## hydroxylated α-cristobalite SiO2(101) with 4.9 single silanols per nm², etch step (*CH2)(*O)2SiF + HF(g) + NH3(g) → (*O)2SiF2 + *CH3 + NH3(g) (HF breaking the Si-C back bond, with NH3 as the proton's relay; CH2 in place of one of the site's O neighbours), 1.63 nm² cell
r²SCAN+rVV10 results
ZPE correction to the activation energy from the adsorbed state: -0.02 eV
zero-point vibrational energy correction to the TS energy, with separated reactants as the zero of energy: 0.14 eV
zero-point correction to the co-adsorption energy of both molecules before reaction: 0.16 eV
ΔZPE of reaction (separated reactants → separated products): 0.13 eV

## β-Si3N4(0001) surface with 6.0 NH2/nm² and 6.0 NH/nm², reaction Ga-N-H* + AlCl3 → Ga-N-AlCl2* + HCl (next cycle's ligand exchange; following N-H* + GaMe3 → N-GaMe2* + CH4 and then N-GaMe2* + NH3 → N-GaMe(NH2)* + CH4 and then N-GaMe(NH2)* + NH3 → N-Ga(NH2)2* + CH4; the grafted Ga is bonded to one N and one NH2 of the surface), 1.50 nm² cell
r²SCAN+rVV10 results
remark: other bonds change too
ZPE correction to the activation energy relative to the adsorbed state: -0.09 eV
ZPE(TS) − ZPE(separated reactants): -0.05 eV
ΔZPE (separated reactants → separated products): -0.11 eV